* PbSe2 [I4/mcm], (100) surface, 6.4 Å film: WC (remark: doubtful: it includes the strain energy of another functional's geometry) surface energy γ 0.40 J/m^2
* Nb4N5 [I4/m], (110) surface plane, film thickness 4.8 Å: GGA-PBEsol work function φ 3.58 eV
* InGaS3 [P6_1], Pb_In, 1-in-6 replacement: DFT-LDA (remark: doubtful: it includes the strain energy of another functional's geometry) substitution energy 1.36 eV
* InAl2P3 [R3], V_P^{0} (site 1 of 4), 48-atom supercell, referenced to the pure elements: HSE (remark: doubtful: it includes the strain energy of another functional's geometry) defect formation energy 5.32 eV
* Ga5AlAs2Sb4 [Pmm2], As_Ga^{0} (site 1 of 5), cell size N_atoms = 24: GGA-PBEsol (remark: doubtful) cell spin magnetic moment 0.121 μ_B, maximum local spin moment 0.014 μ_B
* Fe3Ru5Co2Ni4 [Amm2]: r²SCAN net magnetization 1.16 Bohr magnetons per atom
* high-pressure clinoenstatite (MgSiO3) [C2/c], C_Si, dopant: C, 12.5%: HSE theoretical largest energy gap near the Fermi level 6.714 eV, theoretical ε(lowest unoccupied) − ε(highest occupied) 6.714 eV [observed: undoped MgSiO3 (enstatite, Pbca): band gap 8.8 eV (300 K, normal-incidence specular reflectance)]
* Ge3SiC [Cm], (010) surface plane, film thickness 3.7 Å: optB88-vdW IP 5.03 eV
* Ag4In5 [C2/m]: r²SCAN ΔHf 0.01 eV/atom
* Pt7Cu [Fm-3m], Bi_Cu, 1-in-4 replacement: HSE average DOS within approximately ±0.4 eV of the Fermi level 0.841 states/eV per atom
* ordered Ta7W0.5Mo0.5 [P4/mmm]: vdW-DF average DOS within approximately ±0.4 eV of the Fermi level 1.211 states/eV per atom
* spinel ZnGa2O4 [Fd-3m], Nb_Zn, 1-in-4 replacement: r²SCAN+rVV10 (remark: doubtful: the moment doesn't fit the electron count, so bands are partly filled on this k-mesh) cell spin magnetic moment 2.116 μ_B, maximum local spin moment 1.125 μ_B
* Ta4IrRhNi16 [P-1]: GAM (remark: doubtful: it includes the strain energy of another functional's geometry) ΔHf -0.18 eV/atom
* Cs2ZnCl4F [P4/mmm]: TM theoretical energy band gap 0.00 eV
* Sc3PdNi2 [P4/mmm], (101) surface, 12.0 Å film: rMS-RPBEl work function φ 3.31 eV
* CeRuSn [C2/m], (001) surface plane, film thickness 4.8 Å: GGA-PBEsol work function φ 3.78 eV
* Mg3ScZn8 [P3m1], V_Zn^{0} (site 3 of 4), 36-atom supercell, referenced to the pure elements: HSE (remark: doubtful: it includes the strain energy of another functional's geometry) defect formation energy 0.92 eV
* Ba2IrGaN [P4/mmm]: HSE average DOS within approximately ±0.4 eV of the Fermi level 0.508 states/eV per atom
* MoPd2 [R-3m], (0001) surface plane, film thickness 20.2 Å: GGA-PBEsol work function φ 4.34 eV
* Zr5NbCN5 [P4/mmm]: HLE17 average DOS within approximately ±0.4 eV of the Fermi level 0.320 states/eV per atom
* Ta2NbIr [P4_2/mmc], Ta_Ir^{0}, cell size N_atoms = 32: SOGGA average DOS within approximately ±0.4 eV of the Fermi level 0.655 states/eV per atom
* Hf2S3Se [Pm]: PET-OMAD-S+D3(BJ) (machine-learned potential) volume per atom 20.8 Å3/atom
* famatinite (Cu3SbS4), Te_Sb, 1-in-4 replacement: GGA-PBEsol average DOS within approximately ±0.4 eV of the Fermi level 0.367 states/eV per atom
* Sr2CaAg3 [P-3m1], (10-10) surface, 9.3 Å film: PET-OMAD-S (machine-learned potential) surface energy γ 0.57 J/m^2
* ordered Ga0.75Al0.25As0.5Sb0.5 [Cm]: r²SCAN minimum distance between any two atoms 2.455 Å
* HfIr3B4 [P63/m], neutral Ir-on-Hf antisite, 32-atom cell: HSE average DOS within approximately ±0.4 eV of the Fermi level 0.186 states/eV per atom
* RuCo2Cu [P4/mmm], V_Ru^{0}, 32-atom supercell, referenced to the pure elements: MS0 (remark: doubtful: it includes the strain energy of another functional's geometry) defect formation energy 1.93 eV
* Cs2CuMnCl6 [I4/mmm], (100) surface plane, film thickness 7.2 Å: HSE theoretical energy band gap 0.56 eV
* K2MgSnTe4 [I-42m], (100) surface plane, film thickness 4.3 Å: SOGGA electron affinity 3.68 eV
* β1-Cu3Al [Fm-3m], Bi substituting for Al, 25% Bi: r²SCAN (remark: doubtful) average DOS within approximately ±0.4 eV of the Fermi level 0.300 states/eV per atom
* CrMnAl [I4mm], vanadium-for-chromium substitution, 1-in-9 replacement: GGA-PBEsol average DOS within approximately ±0.4 eV of the Fermi level 0.633 states/eV per atom
* BaOsF6 [R-3m], (11-20) surface plane, film thickness 3.8 Å: r²SCAN+rVV10 electron affinity 4.46 eV